Computed values

crystal & system & theory & remark & result \\
\hline
vacuum-separated Hf$_{0.5}$Zr$_{0.5}$O$_2$ (111) slab containing 2 cation planes and constructed from the nonpolar orthorhombic structure (space group Pbcn) & Miller indices referred to a 4.9 × 5.7 × 5.2 Å cell, alternating Hf and Zr planes, clean surface & r²SCAN+rVV10 & this method missed its lab check; the film left that phase as it relaxed, and what it became depends on the search & Δd_1,2/d$_{bulk}$ (cation layers counted from the surface, average of both surfaces) -7.5 % \\
a free-standing (111) film of 5 cation layers cut from polar orthorhombic (Pca21) HfO2 & polar axis c, with 2 × (F⁻ added on the positive face and O replaced by F on the negative face) per 45 Å² cell & r²SCAN+rVV10 & not checked against measurements & bulk-referenced out-of-plane strain between cation planes 1 and 2 (labeled from the face with positive bound polarization charge) -0.7 %; bulk-referenced out-of-plane strain between cation planes 2 and 3 (labeled from the face with positive bound polarization charge) -2.6 %; bulk-referenced out-of-plane strain between cation planes 3 and 4 (labeled from the face with positive bound polarization charge) -2.5 %; bulk-referenced out-of-plane strain between cation planes 4 and 5 (labeled from the face with positive bound polarization charge) -0.6 % \\
unsupported (011) nanosheet comprising 8 cationic layers of m-ZrO$_2$ (P21/c) & p(2×1) cell, clean slab & r²SCAN+rVV10 & this method missed its lab check & Δd_1,2/d$_{bulk}$ (cation layers counted from the surface, average of both surfaces) -17.1 %; Δd_2,3/d$_{bulk}$ (cation layers counted from the surface, average of both surfaces) 5.9 %; Δd_3,4/d$_{bulk}$ (cation layers counted from the surface, average of both surfaces) -3.6 %; Δd_4,5/d$_{bulk}$ (cation layers counted from the surface, average of both surfaces) 1.8 % \\
unsupported (001) thin film of I41/amd anatase TiO$_2$ with a thickness of 6 metal-atom layers & 2 by 2 cell, each surface having taken up 8 H$_2$O for every 57 Å² & r²SCAN+rVV10 & not checked against measurements & Δd_1,2/d$_{bulk}$ (cation layers counted from the surface, average of both surfaces) -0.6 %; Δd_2,3/d$_{bulk}$ (cation layers counted from the surface, average of both surfaces) -0.2 %; Δd_3,4/d$_{bulk}$ (cation layers counted from the surface, average of both surfaces) 0.2 % \\